Calculated properties

r²SCAN+rVV10 gives a neutral Fe-on-Ru antisite defect (Fe$_\text{Ru}$) in L21 Ru$_2$FeSn (32-atom cell, from the pure elements) (remark: doubtful: it includes the strain energy of another functional's geometry) a formation energy of 0.50 eV.
GGA-PBE gives Al5 As4 P1 (11-20) [R3m] (8.0 Å film) a mean nearest-neighbour distance of 2.425 Å, a film thickness measured between the outermost atomic centers of 6.601 Å and a shortest interatomic contact of 2.335 Å.
PET-MAD-S 1.6+D3(BJ) (machine-learned potential) predicts that a sheet of CdCl2 [R-3m] (3 layers) has a cleavage energy E$_{cl}$ of 0.24 J m-2.
GGA-PBEsol gives Ni1 Si2 Zr1 (100) [Pmn2$_1$] (9.6 Å film) a calculated band gap of 0.00 eV.
GGA-PBEsol gives Ge2 N4 Si1 [P2$_1$/m] a unit-cell parameter a of 7.884 Å, a lattice parameter b of 3.024 Å and a c lattice constant of 7.916 Å.
RPBE predicts that cryolite-type Na$_3$ScCl$_6$ (010) (10.8 Å film) has an E$_{vac}$ − E$_{CBM}$ of 3.41 eV.
LDA predicts that As1 Bi4 I1 Te4 (010) [C2/m] (8.7 Å film) has an E$_{vac}$ − E$_{CBM}$ of 4.83 eV.
GFN1-xTB (tight binding) predicts that Ge5 Si1 Sn2 [Ima2] has a V/N of 25.8 Å³/atom.
vdW-DF2 gives a neutral Li-on-Mg antisite defect (Li$_\text{Mg}$) in Nowotny–Juza LiMgAs (48-atom cell, from the pure elements) (remark: doubtful: it includes the strain energy of another functional's geometry) a formation energy of 0.50 eV.
r²SCAN gives the (100) surface of KLaTiO4 [P4/nmm] (9.5 Å film) an E$_{vac}$ − E$_{CBM}$ of 1.68 eV.
EAM (force field) gives hexagonal Laves phase TiFe$_2$ (10-10) (7.9 Å film) an E$_{surf}$ of 1.94 J m-2.
HSE gives As3 Ga1 In2 [Cm] a calculated band gap of 0.61 eV.